First-principles data

- Nb (columbium), substitutional rhenium atom: PBEsol (remark: this method makes the host too soft in shear; a doubtful electronic state; this method missed its lab check) ΔEf at a hydrostatic volume change ΔV/V0 = -1.5% -66 meV, ΔEf at a hydrostatic volume change ΔV/V0 = +1.5% 67 meV, strain-induced change in formation energy, (110) biaxial strain of -2% -29 meV, strain-induced change in formation energy, (110) biaxial strain of +2% 58 meV, formation energy relative to the unstrained crystal at -1% strain under [100] uniaxial stress -14 meV, formation energy relative to the unstrained crystal at +1% strain under [100] uniaxial stress 14 meV
- rhombohedral perovskite lanthanum aluminium oxide, strontium–fluorine defect pair (Sr_La–F_O), most favourable atomic arrangement for each defect charge: HSE06 (remark: rough, as the host's stress is far from linear; depends on the cell's size; not checked against measurements) change in defect formation energy at -1.5% volumetric strain under hydrostatic deformation, charge state 0 12 meV, change in defect formation energy at +1.5% volumetric strain under hydrostatic deformation, charge state 0 -16 meV, ΔE_form (+2% biaxial strain, (001) plane, q = 0) 352 meV
- monoclinic zirconium(IV) oxide (space group #14), titanium–fluorine defect pair (Ti_Zr–F_O), most favourable atomic arrangement for each defect charge: HSE06 (remark: not checked against measurements) E_f(strained) − E_f(unstrained) for q = +1 at EF = E_VBM, hydrostatic ΔV/V0 = -1.5% -103 meV, E_f(strained) − E_f(unstrained) for q = +1 at EF = E_VBM, hydrostatic ΔV/V0 = +1.5% 82 meV, formation enthalpy change of the defect in charge state +1 with -2% equibiaxial strain in the (001) plane, Fermi energy at the valence-band edge -315 meV, formation enthalpy change of the defect in charge state +1 with +2% equibiaxial strain in the (001) plane, Fermi energy at the valence-band edge 179 meV, formation energy relative to the unstrained crystal at -1% strain under [100] uniaxial stress, charge +1, Fermi energy at the valence band edge -52 meV, formation energy relative to the unstrained crystal at +1% strain under [100] uniaxial stress, charge +1, Fermi energy at the valence band edge 50 meV